Within r2SCAN+rVV10, AgAuTe [Pc] is found to have a magnetic moment of 0.00 μB/atom. Within optB86b-vdW, BiCuO₂ [P2₁/m] is found to have a magnetic moment of 0.00 μB/atom. Within r2SCAN+U, Na₂MnO₄ [Cmcm] (remark: the magnetic order is undecided) is found to have a magnetic moment of 0.14 μB/atom. Within r²SCAN, Ca3Pd8Sn3 [Pm-3m] is found to have a magnetic moment of 0.00 μB/atom.